According to SevenNet-0 (machine-learned potential), the point defect Cu_Pd in PdPtSi (I-4m2) (1 in 8) has a substitution energy of 0.76 eV. At the PBE+D3 level, the point defect Al_Si in alpha-SrSi2 (1 in 16) (remark: doubtful: it includes the strain energy of another functional's geometry) shows a substitution energy of -0.04 eV. At the PBE+D3(BJ) level, the point defect Cd_Zn in ZnTa2S4 (P-3m1) (1 in 4) shows a substitution energy of 0.70 eV. At the optB88-vdW level, the point defect Ga_Si (site 1 of 3) in ordered Sn0.125Si0.375Ge0.5 (R3m) (1 in 12) (remark: doubtful: it includes the strain energy of another functional's geometry) shows a substitution energy of -0.34 eV. According to SevenNet-0+D3(BJ) (machine-learned potential), the point defect Br_Se (site 3 of 4) in ordered GaTe0.5Se0.5 (P3m1) (1 in 12) has a substitution energy of -0.26 eV. According to PBE+D3(BJ), the point defect N_O (4-fold site) in AlInO3 (P6_3/mmc) (1 in 18) (remark: doubtful: it includes the strain energy of another functional's geometry) has a substitution energy of 5.06 eV. According to WC, Zr substituting for Bi (site 2 of 2) in PbBi2SnO6 (R3) (1 in 8) (remark: doubtful: it includes the strain energy of another functional's geometry) has a substitution energy of -5.16 eV. According to PET-MAD-S 1.6 (machine-learned potential), the point defect Ga_Si (site 1 of 2) in ordered Sn0.1Si0.4Ge0.5 (I-4m2) (1 in 12) has a substitution energy of -0.29 eV. At the r²SCAN level, the point defect La_Ba in WCaBa2O6 (I4/m) (1 in 6) (remark: doubtful: it includes the strain energy of another functional's geometry) shows a substitution energy of 0.05 eV. At the rSCAN level, Mg substituting for Na in nitratine (NaNO3) (R-3c) (1 in 8) (remark: doubtful: it includes the strain energy of another functional's geometry) shows a substitution energy of -0.14 eV. At the r2SCAN+D4 level, the point defect Bi_Te in ordered BeTe0.75Se0.25 (P-43m) (1 in 12) (remark: doubtful: it includes the strain energy of another functional's geometry) shows a substitution energy of 2.60 eV. According to PET-OMat-S (machine-learned potential), the point defect Nb_Zr (site 2 of 2) in ordered Hf0.25Zr0.75O2 (Pmm2) (1 in 6) has a substitution energy of 3.46 eV. According to MACE-MPA-0 (machine-learned potential), Se substituting for Cl (6-fold site) in MgAg6Cl8 (I4/mmm) (1 in 16) has a substitution energy of 1.06 eV. At the r²SCAN level, the point defect Ga_Si in hexagonal MoSi2 (1 in 18) shows a substitution energy of 0.21 eV. At the r²SCAN level, Zn substituting for B in RbBF4 (Cmcm) (1 in 6) (remark: doubtful: it includes the strain energy of another functional's geometry) shows a substitution energy of 6.21 eV. According to GGA-PBEsol, the point defect Cr_Ni (site 1 of 2) in ordered NiHf0.5Ti0.5O3 (R3) (1 in 8) has a substitution energy of -2.20 eV.